With r2SCAN, we obtain for a substitutional Sn impurity at the Y site in rhombohedral In1 Se2 Y1 (space group R-3m) (1 in every 7 substituted) a cell parameter a of 4.164 Å, a cell parameter along the c axis of 22.61 Å, an average bond length at the dopant site (6 nearest neighbors) of 2.979 Å and a change in average atomic volume of -1.071 %.
With HSE06, we obtain for BaCrO4 (space group I41/a) a cell parameter a of 5.343 Å and a cell parameter along the c axis of 13.23 Å.
With r2SCAN, we obtain for In3Al2As4Sb (space group C2) a cell parameter a of 6.023 Å, a b of 30.14 Å and a cell parameter along the c axis of 4.249 Å.
Calculations on a substitutional Cu impurity at the Si site in CsCl-type CoSi (space group Pm-3m) (1 in every 16 substituted) with PBEsol yield a cell parameter a of 2.752 Å, an average bond length at the dopant site (8 nearest neighbors) of 2.488 Å and a change in average atomic volume of 0.007 %.
With HSE06, we obtain for triclinic Al3 Ga3 In2 Sb8 (space group P1) a cell parameter a of 4.406 Å, a b of 7.638 Å and a cell parameter along the c axis of 15.17 Å.
Calculations on hexagonal Mg1 Rh2 (space group P6$_3$/mmc) with r2SCAN yield a cell parameter a of 5.100 Å, a cell parameter along the c axis of 8.361 Å, a ρ$_{calc}$ of 8.115 g/cc, an average nearest-neighbor distance of 2.657 Å and a shortest interatomic contact of 2.478 Å.
Calculations on MoVS4 (space group C2/m) with r²SCAN+D3(BJ) yield a cell parameter a of 24.63 Å, a b of 3.166 Å, a cell parameter along the c axis of 5.504 Å, a ρ$_{calc}$ of 4.367 g/cc, an average nearest-neighbor distance of 2.353 Å and a conventional-cell β of 102.8 °.
With r2SCAN, we obtain for a substitutional In impurity at the Nb site in cubic F6 Fe1 Nb1 (space group Fm-3m) (1 in every 4 substituted) a cell parameter a of 8.039 Å, an average bond length at the dopant site (6 nearest neighbors) of 2.080 Å and a change in average atomic volume of 1.726 %.